{"formula": "Tl4GeS4", "sg": "Cc", "xc": "r2SCAN with spin–orbit coupling", "undoped Seebeck coefficient (900 K) [μV/K]": -352}